Simulation summary

rev-vdW-DF2 gives an ordered monolayer of the thiol C18H38S (R-SH → RS* + ½ H2, R = octadecyl) on bare ZrN(100) (4.77 molecules per nm², 1 per cell) (remark: not checked against measurements) a monolayer formation energy per molecule from the uncoated substrate and the vapor (negative values favorable) of -3.28 eV, a ΔE_rxn per unit area (vs uncoated surface + gas, negative if exothermic) of -15.6 eV/nm² and a work function of the bare surface of 2.73 eV.
RPBE on rescaled r²SCAN geometries gives Cl trapped at a vacancy of Si in ZrSi2 in Cmcm (the lowest of the inequivalent Si sites, Cl next to 10 Si and 4 Zr, including the vacancy's formation, Cl taken from Cl2 gas, removed Si referred to the pure element) (remark: not checked against measurements) a solution energy E_sol excluding zero-point energy of 1.52 eV and a zero-point-corrected dissolution energy (zero-point term from r²SCAN) of 1.53 eV.
HSE06 hybrid DFT predicts that Si on Hf's site next to Si on Hf's site in HfSiO4 in I41/amd (charge -1, spin 1/2, about C1 symmetry, nucleus: O with 2 Si at 1.64 to 2.07 Å and 1 Hf at 2.18 Å, 2.07 Å from the atom with the most spin) (remark: this charge is never the stable one) has a ¹⁷O isotropic hyperfine coupling constant of -53.2 MHz, a ¹⁷O anisotropic hfi parameter (A∥ − a)/2 of -10.7 MHz, an electric quadrupole interaction constant eQV_zz/h of O-17 of 3.98 MHz, an electric field gradient asymmetry parameter of 0.74, a Voronoi atomic spin population ρ of 0.070 electrons and a s-orbital spin population in the atom's PAW sphere of 0.006 electrons.
rev-vdW-DF2 predicts that the band of the O-H stretch of weakly hydrogen-bonded OH bonded to Ru and Si (one mode per cell) at the reacting site after the step O-Ru(EtCp)* + N2H4 → O-Ru(NHNH2)* + EtCpH (earlier: Ru(EtCp)(dmpd) binds at O-H and loses dmpd as Hdmpd; dmpd = 2,4-dimethylpentadienyl) on hydroxylated (101) face of α-cristobalite SiO2 with 4.9 OH nm⁻² present as single silanols (1.6 nm² cell) (remark: such values missed their lab check in r2SCAN+rVV10; the product may have lower forms) has a wave number (harmonic) of 3417 1/cm.
r2SCAN meta-GGA gives V_O near the a-SiO2/β-Ga2O3(010) interface (3.1 Å into the amorphous SiO2 from interface 1, at a site bonded to 2 Si) (remark: one site in one model; a metastable level in HSE06; a nearby site is lower; a lower state of another sort isn't counted; the same calculation in HSE06 missed its lab check) an ε(+2/+1) − E_VBM(β-Ga2O3) of 2.04 eV and an ε(+1/0) − E_VBM(β-Ga2O3) of 0.38 eV.
r2SCAN meta-GGA gives antipolar orthorhombic (Pbca) ZrO2 with Ge on 3.12% of the cation sites and Ti on 3.12% of the cation sites (stress-free, one quasi-random Zr30GeTiO64 cell) (remark: not checked against measurements) a pseudocubic lattice parameter, shortest axis of 5.031 Å, a median of the three pseudocubic lattice parameters of 5.082 Å and a longest edge of the pseudocubic cell of 5.244 Å.
LAK with a full core hole on r²SCAN geometries predicts that an O atom (neighbours Ga at 1.89 Å (which has 4 O), Ga at 1.94 Å (5 O), Ga at 1.95 Å (4 O); 3.29 Å from the defect) at an O vacancy (charge +2; the missing O was bonded to 1 In and 2 Ga; nearest metals Ga at 2.1 Å, Ga at 2.3 Å, In at 3.2 Å, In at 3.4 Å and Ga at 3.5 Å) in In-Ga-Zn oxide (amorphous, 1:2:1 metal atomic ratio) (1 eV broadening, energy scale calibrated to ZnO's measured peak) (remark: such values missed their lab check; a learned potential made the glass; the structure isn't a minimum in HSE06; includes a lasting rearrangement of the glass) has an O K-edge onset energy (σ = 0.25 Mb) of 532.53 eV, a spectral centroid Ec of the oxygen K-edge absorption in the range 528 to 548 eV of 538.75 eV and an O K-edge absorption peak energy (single peak) of 534.1 eV.
dielectric-dependent range-separated hybrid r²SCAN predicts that OH on Se's site in free-standing monolayer SnSe (puckered) (remark: one charge is never the lowest in HSE06 (negative U); such values missed their lab check) has a transition level ε(+/0) measured from the VBM of 1.40 eV, a transition level ε(+/0) measured down from the CBM of 0.79 eV, a (+1/0) charge transition level relative to the vacuum level of -3.68 eV, a transition level ε(0/-) measured from the VBM of 1.32 eV, a transition level ε(0/-) measured down from the CBM of 0.87 eV and a (0/-1) charge transition level relative to the vacuum level of -3.76 eV.
r²SCAN+rVV10 predicts that the 10-cation-layer free-standing (110) slab of NaCl-type ZnO (Fm-3m) (2×2 cell, with 3 H2O taken up on each face per 51 Å² cell) (remark: not checked against measurements) has a mean interplanar spacing of cation planes 1 and 2 over both film surfaces, indexed from each surface inwards of 1.625 Å, a mean interplanar spacing of cation planes 2 and 3 over both film surfaces, indexed from each surface inwards of 1.470 Å, a mean interplanar spacing of cation planes 3 and 4 over both film surfaces, indexed from each surface inwards of 1.527 Å, a mean interplanar spacing of cation planes 4 and 5 over both film surfaces, indexed from each surface inwards of 1.494 Å and a mean interplanar spacing of cation planes 5 and 6 over both film surfaces, indexed from each surface inwards of 1.516 Å.
PBEsol ΔSCF on r²SCAN+rVV10 geometries gives a Cl atom (bonded to Al, and to 2 Mo of the surface) of intact adsorbed AlMeCl2 on bare Mo(110) (coverage 0.89 per nm²) (remark: its lab check passed, but had no case like this; at best metastable, as a reacted form is lower) a binding energy of the Cl 2p3/2 photoemission line (zero at the Fermi level, calibrated using one measured line) of 199.36 eV.
r2SCAN meta-GGA gives Ir_i in amorphous ZnSnO3 (charge -1, Fermi level at mid-gap, mean over cells' lowest sites) (remark: not checked against measurements; a learned potential made the glass; charge or spin leaves the guest in some cells) a solution energy with bulk iridium as the reference state of 3.57 eV and a solution energy referenced to the isolated Ir atom of -3.54 eV.
rev-vdW-DF2 predicts that N2H4 on Ru(10-15) with preadsorbed ethylbenzene (1.8 molecules/nm²) (1.69 nm² cell, PhEt: ethylbenzene) has a d_min(N–Ru), adsorbate N to surface Ru of 2.20 Å, an intramolecular N–H bond length of the adsorbed species of 1.03 Å and a d(N–N) in the adsorbate of 1.46 Å.